First-principles data

A metal with a share of the trapped electrons at an O vacancy (charge 0) in a-InGaO (In:Ga = 3:1) was studied in r²SCAN ΔSCF (remark: not checked against measurements; a learned potential made the glass; some sites may ionize in a larger cell; some sites aren't minima in HSE06; some sites include a lasting rearrangement of the glass), where its average In 3d binding energy shift for 16 sites occupied by In, with respect to the In average in the defect-free film equals -0.35 eV, its In 3d binding energy minus its mean value in the defect-free film (minimum over 16 In sites) equals -0.52 eV, its In 3d BE shift vs. the defect-free film's In mean (highest of 16 sites occupied by In) equals -0.08 eV, its 1σ width of the In 3d core-level shift (CLS) distribution for the 16 sites where that species is In equals 0.12 eV, its mean In 3d binding energy of the 3 sites bound to 3 O minus that of all In atoms in the defect-free film equals -0.45 eV and its mean In 3d binding energy of the 8 sites bound to 4 O minus that of all In atoms in the defect-free film equals -0.36 eV.
An In atom (with a share of the trapped electrons; neighbours O at 2.11, 2.18 and 2.23 Å; nearest metal In at 2.80 Å; 3.6 Å from the defect) at interstitial H (charge -1; as a hydroxyl; nearest metals Ga at 2.3 Å, Ga at 2.8 Å, In at 3.3 Å, In at 3.3 Å and In at 3.6 Å) in amorphous InGaZnO$_{4}$ cooled from the melt at 270 K/ps was studied in LAK ΔSCF on r²SCAN geometries (remark: not checked against measurements; a learned potential made the glass; metals trap two of the electrons, and in HSE06 such forms are almost never as stable as charge +1; without the cell's charged background, about 0.2 eV higher per unit of positive charge), where its In 3d chemical shift in binding energy, referenced to the average of all In sites in the defect-free film equals -0.60 eV.
Within r²SCAN ΔSCF on HSE06 geometries, an In atom (bonded to 5 O at 2.08 to 2.20 Å; 2.2 Å from the defect's centre; 2.4 Å into the amorphous In3GaZn2O8 from the interface) at an O vacancy (charge 0; 1.6 Å into the amorphous In3GaZn2O8 from the interface) in a stack of a-HfO$_{2}$/a-In$_{3}$GaZn$_{2}$O$_{8}$ stack (remark: atoms' shifts narrowly missed their lab check; one small model of the interface) is found to have a defect-induced shift in the In 3d binding energy of the same atom of -0.15 eV.
An In atom (neighbours O at 2.12, 2.15, 2.17, 2.17, 2.32 and 2.32 Å; nearest metal In at 2.95 Å) in amorphous In-Ga-Zn oxide (In:Ga:Zn = 5:1:6) (defect-free, quenched sample 3) was studied in HSE06 ΔSCF on r²SCAN geometries (remark: not checked against measurements; a learned potential made the glass), where its In 3d chemical shift in binding energy, referenced to the average of all In sites in the defect-free film equals 0.02 eV.
An In atom (neighbours O at 2.06, 2.10, 2.13 and 2.17 Å; H at 1.85 Å; nearest metal Ga at 3.10 Å; 1.85 Å from the defect) at an O vacancy holding one H (charge +1; as H on metal; the missing O was bonded to 2 In and 1 Zn; nearest metals In at 1.9 Å, In at 2.2 Å, Zn at 3.0 Å, Ga at 3.2 Å and In at 3.7 Å) in amorphous In-Ga-Zn oxide (In:Ga:Zn = 3:1:1) was studied in r²SCAN ΔSCF (remark: not checked against measurements; a learned potential made the glass; includes a lasting rearrangement of the glass; without the cell's charged background, about 0.2 eV higher per unit of positive charge), where its In 3d chemical shift in binding energy, referenced to the average of all In sites in the defect-free film equals -0.16 eV.
An In atom (neighbours O at 2.01, 2.08, 2.10 and 2.24 Å; nearest metal Zn at 3.12 Å; 2.66 Å from the defect) at an O vacancy (charge +2; the missing O was bonded to 1 In, 1 Ga and 2 Zn; nearest metals Ga at 2.0 Å, Zn at 2.1 Å, Zn at 2.6 Å, In at 2.7 Å and Zn at 3.2 Å) in a-InGaZnO (In:Ga:Zn = 1:1:4) was studied in HSE06 ΔSCF on r²SCAN geometries (remark: not checked against measurements; a learned potential made the glass; includes a lasting rearrangement of the glass; without the cell's charged background, about 0.2 eV higher per unit of positive charge), where its In 3d chemical shift in binding energy, referenced to the average of all In sites in the defect-free film equals 0.43 eV.
An In atom (with a share of the trapped electrons; neighbours O at 2.13, 2.15, 2.16 and 2.37 Å; nearest metal Zn at 2.78 Å; 2.76 Å from the defect) at an O vacancy holding one H (charge -1; as H on metal; the missing O was bonded to 2 In and 2 Zn; nearest metals In at 2.1 Å, Zn at 2.2 Å, Zn at 2.3 Å, In at 2.4 Å and In at 2.8 Å) in a-InGaZnO (In:Ga:Zn = 4:2:3) was studied in LAK ΔSCF on r²SCAN geometries (remark: not checked against measurements; a learned potential made the glass; it may ionize in a larger cell; metals trap two of the electrons, and in HSE06 such forms are almost never as stable as charge +1; without the cell's charged background, about 0.2 eV higher per unit of positive charge), where its In 3d chemical shift in binding energy, referenced to the average of all In sites in the defect-free film equals -1.05 eV.
Within HSE06 ΔSCF on r²SCAN geometries, an In atom (with a share of the trapped electrons; neighbours O at 2.12, 2.14, 2.27 and 2.38 Å; nearest metal Zn at 2.61 Å; 5.52 Å from the defect) at interstitial H (charge -1; as a hydroxyl; nearest metals In at 2.3 Å, Zn at 2.4 Å, Zn at 2.6 Å, In at 2.7 Å and Zn at 2.7 Å) in amorphous In-Zn oxide (In:Zn = 1:3) (remark: not checked against measurements; a learned potential made the glass; it may ionize in a larger cell; metals trap two of the electrons, and in HSE06 such forms are almost never as stable as charge +1; without the cell's charged background, about 0.2 eV higher per unit of positive charge) is found to have an In 3d chemical shift in binding energy, referenced to the average of all In sites in the defect-free film of -0.99 eV.
An In atom (with a share of the trapped electrons; neighbours O at 2.09, 2.16, 2.29 and 2.58 Å; nearest metal In at 2.76 Å; 2.74 Å from the defect) at an O vacancy holding one H (charge -1; as H on metal; the missing O was bonded to 1 In and 2 Zn; nearest metals Zn at 1.9 Å, Zn at 2.2 Å, In at 2.4 Å, In at 2.8 Å and Zn at 3.1 Å) in a-InGaZnO (In:Ga:Zn = 2:1:3) was studied in LAK ΔSCF on r²SCAN geometries (remark: not checked against measurements; a learned potential made the glass; it may ionize in a larger cell; metals trap two of the electrons, and in HSE06 such forms are almost never as stable as charge +1; without the cell's charged background, about 0.2 eV higher per unit of positive charge), where its In 3d chemical shift in binding energy, referenced to the average of all In sites in the defect-free film equals -0.29 eV.
An In atom (neighbours O at 2.06, 2.16, 2.16, 2.18 and 2.28 Å; nearest metal Ga at 3.16 Å; 2.3 Å from the defect) at an O vacancy (charge +2; the missing O was bonded to 2 In, 1 Ga and 1 Zn; nearest metals In at 2.1 Å, In at 2.3 Å, Ga at 2.4 Å, Zn at 2.9 Å and Ga at 3.3 Å) in a-InGaZnO (In:Ga:Zn = 3:1:2) was studied in HSE06 ΔSCF on r²SCAN geometries (remark: not checked against measurements; a learned potential made the glass; includes a lasting rearrangement of the glass; without the cell's charged background, about 0.2 eV higher per unit of positive charge), where its In 3d chemical shift in binding energy, referenced to the average of all In sites in the defect-free film equals 0.34 eV.
An In atom (neighbours O at 2.07, 2.22, 2.26, 2.29 and 2.30 Å; H at 1.81 Å; nearest metal In at 3.14 Å; 1.81 Å from the defect) at an O vacancy holding two H (charge 0; as two H on metals; the missing O was bonded to 4 In; nearest metals In at 2.1 Å, In at 2.2 Å, In at 2.3 Å, In at 2.3 Å and In at 3.4 Å) in a-InGaZnO (In:Ga:Zn = 10:1:1) was studied in HSE06 ΔSCF on r²SCAN geometries (remark: not checked against measurements; a learned potential made the glass), where its In 3d chemical shift in binding energy, referenced to the average of all In sites in the defect-free film equals 0.12 eV.
An In atom (with a share of the trapped electrons; neighbours O at 2.22, 2.23 and 2.26 Å; nearest metal Ga at 2.85 Å; 4.18 Å from the defect) at interstitial H (charge -1; as a hydroxyl; nearest metals Ga at 2.5 Å, In at 2.7 Å, Ga at 3.2 Å, In at 3.2 Å and Ga at 3.5 Å) in amorphous In-Ga-Zn oxide (In:Ga:Zn = 2:2:1) was studied in r²SCAN ΔSCF (remark: not checked against measurements; a learned potential made the glass; it may ionize in a larger cell; metals trap two of the electrons, and in HSE06 such forms are almost never as stable as charge +1; includes a lasting rearrangement of the glass; without the cell's charged background, about 0.2 eV higher per unit of positive charge), where its In 3d chemical shift in binding energy, referenced to the average of all In sites in the defect-free film equals -0.63 eV.
Within PBEsol ΔSCF on r²SCAN geometries, C on O's site next to N on O's site in bixbyite In2O3 in Ia-3 (charge +3, atom: In with 3 O at 2.16 to 2.34 Å and 1 N at 2.24 Å, 1.6 Å from the defect) (remark: such values missed their lab check, which had only other elements) is found to have an indium 3d core-electron binding energy minus its value at the same site in the defect-free lattice of 0.85 eV and an In 3d core-level shift with respect to the site-averaged pristine bulk value of 0.86 eV.
An In atom (with a share of the trapped electrons; neighbours O at 2.16, 2.23, 2.32 and 2.35 Å; nearest metal Ga at 2.79 Å; 4.42 Å from the defect) at interstitial H (charge -1; as a hydroxyl; nearest metals Zn at 2.5 Å, Zn at 2.5 Å, Zn at 2.5 Å, Ga at 3.2 Å and Ga at 3.2 Å) in a-InGaZnO (In:Ga:Zn = 1:2:1) was studied in LAK ΔSCF on r²SCAN geometries (remark: not checked against measurements; a learned potential made the glass; metals trap two of the electrons, and in HSE06 such forms are almost never as stable as charge +1; includes a lasting rearrangement of the glass; without the cell's charged background, about 0.2 eV higher per unit of positive charge), where its In 3d chemical shift in binding energy, referenced to the average of all In sites in the defect-free film equals -0.34 eV.
An In atom (with a share of the trapped electrons; neighbours O at 2.28, 2.31, 2.48 and 2.55 Å; nearest metal Zn at 3.18 Å; 3.47 Å from the defect) at interstitial H (charge -1; as a hydroxyl; nearest metals Zn at 2.2 Å, Ga at 2.5 Å, Ga at 2.7 Å, In at 2.8 Å and Ga at 3.0 Å) in a-InGaZnO (In:Ga:Zn = 1:3:2) was studied in r²SCAN ΔSCF (remark: not checked against measurements; a learned potential made the glass; it may ionize in a larger cell; metals trap two of the electrons, and in HSE06 such forms are almost never as stable as charge +1; includes a lasting rearrangement of the glass; without the cell's charged background, about 0.2 eV higher per unit of positive charge), where its In 3d chemical shift in binding energy, referenced to the average of all In sites in the defect-free film equals -0.87 eV.
Within r²SCAN ΔSCF on HSE06 geometries, an In atom (bonded to 6 O at 2.13 to 2.32 Å; 0.7 Å into the amorphous InGaZn4O7 from the interface) in a stack of a-Al$_{2}$O$_{3}$/a-InGaZn$_{4}$O$_{7}$ stack (remark: atoms' shifts narrowly missed their lab check; one small model of the interface) is found to have an indium 3d binding energy minus its average over the interior of the amorphous InGaZn$_{4}$O$_{7}$ layer of 0.43 eV.
Within LAK ΔSCF on r²SCAN geometries, an In atom (neighbours O at 2.10, 2.21, 2.22 and 2.28 Å; H at 1.77 Å; nearest metal Ga at 3.29 Å; 1.77 Å from the defect) at interstitial H (charge -1; as H on metal; nearest metals In at 1.8 Å, Ga at 2.7 Å, In at 2.8 Å, Ga at 2.9 Å and Ga at 3.1 Å) in amorphous In-Ga oxide (In:Ga = 1:1) (remark: not checked against measurements; a learned potential made the glass; usually not the lowest form at this charge; without the cell's charged background, about 0.2 eV higher per unit of positive charge) is found to have an In 3d chemical shift in binding energy, referenced to the average of all In sites in the defect-free film of -0.30 eV.
An In atom (with a share of the trapped electrons; neighbours O at 2.14, 2.18, 2.33 and 2.60 Å; nearest metal In at 2.81 Å; 4.12 Å from the defect) at interstitial H (charge -1; as a hydroxyl; nearest metals Zn at 2.3 Å, Zn at 2.4 Å, In at 2.5 Å, In at 2.7 Å and In at 3.3 Å) in a-InGaZnO (In:Ga:Zn = 2:1:2) was studied in HSE06 ΔSCF on r²SCAN geometries (remark: not checked against measurements; a learned potential made the glass; metals trap two of the electrons, and in HSE06 such forms are almost never as stable as charge +1; includes a lasting rearrangement of the glass; without the cell's charged background, about 0.2 eV higher per unit of positive charge), where its In 3d chemical shift in binding energy, referenced to the average of all In sites in the defect-free film equals -0.21 eV.
An In atom (neighbours O at 2.13, 2.23, 2.24, 2.25, 2.26 and 2.29 Å; nearest metal Ga at 3.34 Å; 2.57 Å from the defect) at interstitial H (charge +1; as a hydroxyl; nearest metals In at 2.6 Å, Zn at 2.6 Å, In at 2.6 Å, In at 2.6 Å and In at 2.7 Å) in a-InGaZnO (In:Ga:Zn = 5:1:3) was studied in LAK ΔSCF on r²SCAN geometries (remark: not checked against measurements; a learned potential made the glass; without the cell's charged background, about 0.2 eV higher per unit of positive charge), where its In 3d chemical shift in binding energy, referenced to the average of all In sites in the defect-free film equals 0.32 eV.
An In atom (bonded to 5 O at 2.03 to 2.31 Å; 3.1 Å from the defect's centre; 2.4 Å into the amorphous InGa3Zn2O8 from the interface) at an O vacancy with added 2 H (charge +4; 0.7 Å into the amorphous InGa3Zn2O8 from the interface) in a stack of a-Al$_{2}$O$_{3}$/a-InGa$_{3}$Zn$_{2}$O$_{8}$ stack was studied in r²SCAN ΔSCF on HSE06 geometries (remark: atoms' shifts narrowly missed their lab check; one small model of the interface; includes a wider rearrangement of the stack; the passivant doesn't stay bonded at the defect), where its defect-induced shift in the In 3d binding energy of the same atom equals 0.91 eV.
An In atom (neighbours O at 2.01, 2.12, 2.17, 2.40 and 2.51 Å; nearest metal Zn at 3.13 Å; 2.28 Å from the defect) at an O vacancy (charge +2; the missing O was bonded to 1 In and 2 Zn; nearest metals In at 2.3 Å, Zn at 2.6 Å, Zn at 2.9 Å, Zn at 2.9 Å and Zn at 3.1 Å) in a-InGaZnO (In:Ga:Zn = 1:3:6) was studied in LAK ΔSCF on r²SCAN geometries (remark: not checked against measurements; a learned potential made the glass; without the cell's charged background, about 0.2 eV higher per unit of positive charge), where its In 3d chemical shift in binding energy, referenced to the average of all In sites in the defect-free film equals 0.69 eV.
Within r²SCAN ΔSCF on HSE06 geometries, an In atom (bonded to 3 O at 2.06 to 2.19 Å and 1 N at 2.16 Å; bonded to the added N; 1.0 Å into the amorphous Al2O3 from the interface) at an O vacancy with added N (charge -1; 2.6 Å into the amorphous Al2O3 from the interface) in a stack of a-Al$_{2}$O$_{3}$/a-InGaZnO$_{4}$ stack (remark: atoms' shifts narrowly missed their lab check; one small model of the interface; includes a wider rearrangement of the stack; the band offset between the layers probably has the wrong sign) is found to have an In 3d BE shift (reference: mean peak position inside the amorphous InGaZnO$_{4}$, defect absent) of 0.33 eV.
An In atom (with a share of the trapped electrons; neighbours O at 2.13, 2.13 and 2.26 Å; nearest metal Zn at 2.71 Å; 2.75 Å from the defect) at interstitial H (charge -1; as a hydroxyl; nearest metals In at 2.5 Å, In at 2.6 Å, In at 2.8 Å, Zn at 2.8 Å and Ga at 3.0 Å) in a-InGaZnO (In:Ga:Zn = 1:1:2) was studied in LAK ΔSCF on r²SCAN geometries (remark: not checked against measurements; a learned potential made the glass; metals trap two of the electrons, and in HSE06 such forms are almost never as stable as charge +1; includes a lasting rearrangement of the glass; without the cell's charged background, about 0.2 eV higher per unit of positive charge), where its In 3d chemical shift in binding energy, referenced to the average of all In sites in the defect-free film equals -0.48 eV.
An In atom (with a share of the trapped electrons; neighbours O at 2.07, 2.18 and 2.22 Å; nearest metal In at 2.84 Å; 1.69 Å from the defect) at an O vacancy (charge 0; the missing O was bonded to 4 In; nearest metals In at 1.7 Å, In at 1.8 Å, In at 2.5 Å, Zn at 2.9 Å and In at 2.9 Å) in a-InZnO (In:Zn = 1:2) was studied in r²SCAN ΔSCF (remark: not checked against measurements; a learned potential made the glass; includes a lasting rearrangement of the glass), where its In 3d chemical shift in binding energy, referenced to the average of all In sites in the defect-free film equals -0.14 eV.